Calculated properties

Q: What does AM05 give for Co<sub>2</sub>YSi<sub>2</sub> [I4/mmm]?
A: The DOS within ~0.2 eV of E<sub>F</sub> is 0.577 states/eV per atom.

Q: What does MS1 give for Nb3Si2 [P4/mbm] (+1.6% biaxial strain in the (100) plane, other dimensions held)?
A: The DOS within ~0.2 eV of E<sub>F</sub> is 0.640 states/eV per atom.